Simulation summary

Formula	Space group	Theory	Bulk modulus B [GPa]
SrAgSn	Imm2	PBEsol	50
Nb3AsP2	P-6m2	PET-OMat-S (machine-learned potential)	177
NiRhAl2	P4/mmm	PBEsol	190
Sr3W2O9	R-3m	MACE-MPA-0+D3(BJ) (machine-learned potential)	123
ordered Hg0.4Zn0.6S0.6Se0.4	R3m	Stillinger-Weber (force field)	75
GaB3P3Sb	Cm	PBEsol	123
tetragonal HfH2	-	PBEsol	158
ordered Mg0.2Cd0.8Se0.2Te0.8	Imm2	PET-OMat-S (machine-learned potential)	36